Calculated properties

GGA-PBEsol predicts that Cd substituting for Mg in MgNbGa2 in P4/mmm (1 in 8) has an energy of substitution of 0.4 eV. r²SCAN predicts that Pb substituting for Hf in HfGeO4 in C2/c (1 in 4) has an a of 6.888 Å, a length of lattice vector b of 10.64 Å, a cell length c of 4.868 Å, an average distance from the dopant site to its 8 nearest neighbors of 2.269 Å and an atomic volume change ΔΩ/Ω0 of 2.378 %. optB88-vdW gives Ti2NbSr3O9 in Cmmm, no. 65 a density of states within about 0.4 eV of the Fermi energy of 0.191 states/eV per atom. rev-vdW-DF2 predicts that HgCu2GeS3Te in Cm, no. 8 (remark: doubtful: the gap is so narrow that the bands may be crossed or inverted) has a computed lowest direct band-gap energy E_dir of 0.032 eV. SevenNet-l3i5 (machine-learned potential) gives Cu4AgPtNi2 in Pmm2, no. 25 a heat of formation of 0.0 eV/atom. HSE06+D3(BJ) predicts that As_S (site 1 of 8) in MoW2TaS8 in Cm, no. 8 (1 in 32) (remark: doubtful: it includes the strain energy of another functional's geometry) has an energy of substitution of 2.3 eV. PBEsol+DMFT predicts that a free-standing 2D crystal of VZr3Se8 in R-3m, no. 166 (1 layer) has a largest long-lived d-shell local moment in the paramagnetic state of 1.341 μB, a largest instantaneous d-electron local moment of 2.078 μB and a m*/m_band of 2.172. optB86b-vdW predicts that CuIr2Nb in I4/mmm, no. 139 has a density of states within about 0.2 eV of the Fermi energy of 0.575 states/eV per atom and a ⟨vF⟩ of 5.048 10⁵ m/s. SevenNet-l3i5 (machine-learned potential) gives ZrSc8N6 in R-3, no. 148 a polycrystalline shear modulus in the Voigt-Reuss-Hill approximation of 55.76 GPa, a Young's modulus (Voigt–Reuss–Hill average) of 147.4 GPa, a C11 of 264.4 GPa, a C12 of 127.3 GPa, a C13 of 69.32 GPa and a C33 of 204.3 GPa. LDA predicts that TiZr3SeTe7 in P3m1, no. 156 (remark: doubtful: the k-mesh, or the interpolation on it, may be too coarse) has a density of states within about 0.4 eV of the Fermi energy of 0.476 states/eV per atom. HSE gives V_Ta^{0} in Al4TaTi in I-4m2, no. 119 (24-atom cell) a density of states within about 0.4 eV of the Fermi energy of 0.329 states/eV per atom. r2SCAN+rVV10 gives a (100)-oriented CrInO3 surface in Pnma, no. 62 (5.4 Å film) (remark: not the ground state) a VBM depth below vacuum of 5.1 eV. GGA-PBEsol predicts that N substituting for C (next to 1 C) in YC2 in C2/m (1 in 16) has a density of states within about 0.4 eV of the Fermi energy of 0.146 states/eV per atom. r2SCAN+SOC gives Ga_Ge^{0} in Ga3La3Ge in Imm2, no. 44 (35-atom cell) a density of states within about 0.4 eV of the Fermi energy of 0.671 states/eV per atom. r2SCAN+rVV10 predicts that SnPb5S6 in C2/m, no. 12 has a volume per atom of 26 Å3/atom. rev-vdW-DF2 predicts that Ga2AgCuV4 in Pm, no. 6 (remark: doubtful: it includes the strain energy of another functional's geometry) has an alloy formation enthalpy from the P21/m parent compounds V2CuGa and V2AgGa of 10.39 meV/atom.